According to PBEsol, MoN2V (space group P-3m1, #164) has a minimum optical phonon frequency ω_min at the Γ point (imaginary modes negative) of 233.1 cm⁻¹.

At the PET-OMAD-S+D3(BJ) (machine-learned potential) level, 2H-Se2W shows a minimum optical phonon frequency ω_min at the Γ point (imaginary modes negative) of 29.65 cm⁻¹.

At the LDA level, ordered AlP0.5As0.5 (space group P-4m2, #115) shows a minimum optical phonon frequency ω_min at the Γ point (imaginary modes negative) of 115.7 cm⁻¹ and an ε∞ (isotropic average) of 8.858.

At the PET-OMAD-S (machine-learned potential) level, ordered Ge0.25Si0.75 (space group R3m, #160) (at 1 GPa) shows a minimum optical phonon frequency ω_min at the Γ point (imaginary modes negative) of 82.27 cm⁻¹.

According to PBE, Au3KO2 (space group P-3m1, #164) has a minimum optical phonon frequency ω_min at the Γ point (imaginary modes negative) of 10.60 cm⁻¹, an ε∞ (isotropic average) of 4.603 and a directionally averaged long-wavelength refractive index of 2.145.

According to RPBE, L12 Pd3Ti (space group Pm-3m, #221) has a minimum optical phonon frequency ω_min at the Γ point (imaginary modes negative) of 128.8 cm⁻¹.

At the PBEsol level, BaS2Sn (space group R-3m, #166) (on the lattice of PbSnS2) shows a minimum optical phonon frequency ω_min at the Γ point (imaginary modes negative) of 72.79 cm⁻¹.

According to SevenNet-0 (machine-learned potential), pyrochlore Lu2O7Zr2 has a minimum optical phonon frequency ω_min at the Γ point (imaginary modes negative) of -34.83 cm⁻¹.

At the CHGNet 0.3.0 (machine-learned potential) level, cubic AlLaO3 shows a minimum optical phonon frequency ω_min at the Γ point (imaginary modes negative) of 90.01 cm⁻¹.

At the PBEsol level, half-Heusler BiNiY shows a minimum optical phonon frequency ω_min at the Γ point (imaginary modes negative) of 152.9 cm⁻¹.

According to rVV10, B3GaN2Sb2 (space group Pmm2, #25) has a minimum optical phonon frequency ω_min at the Γ point (imaginary modes negative) of -531.0 cm⁻¹.

At the PBEsol level, GaLiMo2O8 (space group P-1, #2) shows a minimum optical phonon frequency ω_min at the Γ point (imaginary modes negative) of 73.86 cm⁻¹, an ε∞ (isotropic average) of 3.837 and a directionally averaged long-wavelength refractive index of 1.959.

At the SevenNet-l3i5 (machine-learned potential) level, HfSe2 (space group I41/amd, #141) shows a minimum optical phonon frequency ω_min at the Γ point (imaginary modes negative) of 22.71 cm⁻¹.

At the PBEsol level, a sheet of PbSe shows a minimum optical phonon frequency ω_min at the Γ point (imaginary modes negative) of 34.77 cm⁻¹.

According to PBEsol, ordered In0.5Al0.5Sb (space group P-4m2, #115) (+0.5% uniaxial strain along [100]) has a minimum optical phonon frequency ω_min at the Γ point (imaginary modes negative) of 47.50 cm⁻¹.

At the PBE level, O2Ti-II (space group Pbcn, #60) (+1.6% uniaxial strain along [001]) shows a minimum optical phonon frequency ω_min at the Γ point (imaginary modes negative) of 125.2 cm⁻¹.

At the PET-OMat-S (machine-learned potential) level, ordered TiNb0.5Ta0.5Si2 (space group Pmmm, #47) shows a minimum optical phonon frequency ω_min at the Γ point (imaginary modes negative) of -30.65 cm⁻¹.

At the PBEsol level, Na3SSe5Y3 (space group Cm, #8) (at 4 GPa) shows a minimum optical phonon frequency ω_min at the Γ point (imaginary modes negative) of 81.09 cm⁻¹, an ε∞ (isotropic average) of 6.431 and a directionally averaged long-wavelength refractive index of 2.536.

At the PBEsol level, In2GaP3 (space group I-4m2) (-1% biaxial strain in the (001) plane) shows a minimum optical phonon frequency ω_min at the Γ point (imaginary modes negative) of 60.32 cm⁻¹.

At the PET-OMat-S (machine-learned potential) level, ordered Si3.5Ge0.5C3 (space group Imm2, #44) shows a minimum optical phonon frequency ω_min at the Γ point (imaginary modes negative) of 116.9 cm⁻¹.

According to PBE+D3(BJ), ordered In0.5Al0.5N (space group P3m1, #156) (at 6 GPa) has a minimum optical phonon frequency ω_min at the Γ point (imaginary modes negative) of 137.5 cm⁻¹.

According to PBEsol, argutite (GeO2) (at 5 GPa) has a minimum optical phonon frequency ω_min at the Γ point (imaginary modes negative) of 142.3 cm⁻¹.

At the r2SCAN level, Si (space group Ia-3) (at 4.5 GPa) shows a minimum optical phonon frequency ω_min at the Γ point (imaginary modes negative) of 171.8 cm⁻¹.

At the r2SCAN level, tetragonal WSi2 (space group I4/mmm) shows a minimum optical phonon frequency ω_min at the Γ point (imaginary modes negative) of 264.2 cm⁻¹.